Computed values

Compound  Space group  Case  Method  Remark  Result
Nb₆CdIn  Pm3̄  -  MACE-MPA-0 (machine-learned potential)  -  volume per atom 19 Å^3/atom
MoSSe  Pm  2D sheet, 1 layer thick  PET-MAD-S 1.6+D3(BJ) (machine-learned potential)  -  cleavage energy 0.5 J/m^2
ordered Mg₀.₅Zn₀.₅O  R3̄m  (112̄0) facet, 6.1 Å slab  PBE+D3(BJ)  -  ionisation energy 4.9 eV
AuCuSn₈  C222  (100) facet, 6.7 Å slab  GGA-PBE  -  γ_surf 0.4 J/m^2
WMo3SeTe7  Pm  sheet, 2 layers  rev-vdW-DF2  -  density of states within about 0.2 eV of the Fermi energy 0.304 states/eV per atom
InGa₂Al₃As₅P  Cm  -  GFN1-xTB (tight binding)  -  volume per atom 23 Å^3/atom
ordered Hf₀.₅Ti₀.₅S₂  Pc  (010) facet, 6.2 Å slab  revPBE  doubtful: it includes the strain energy of another functional's geometry  γ_surf 0.0 J/m^2
YAl2  Fd-3m  La substituting for Y, 1 in 8  rev-vdW-DF2  doubtful  density of states within about 0.4 eV of the Fermi energy 0.507 states/eV per atom